* unfunctionalized RuO₂(110), ordered monolayer of the amine C18H39N (R-NH2 → RNH2*, R = octadecyl), coverage 3.4 molecules nm⁻², 2 per surface cell: rev-vdW-DF2 (remark: not checked against measurements; r2SCAN+rVV10's magnetism here may be an artefact) work function of the surface without the monolayer 5.68 eV
* fluorinated monoclinic HfO2(-111), with 18.3 F per nm², one impact of a neutral 25 eV F atom, incident along the normal, aimed at a point 0.1 Å from the highest Hf atom, on a line that passes 0.54 Å from F 1.8 Å above the top and 0.10 Å from Hf at the top, slab at 0 K: r2SCAN (remark: not checked against measurements; one trajectory, not a mean) post-impact energy change, relaxed slab holding the F plus departed species at rest, referenced to the pristine slab plus free projectile 1.82 eV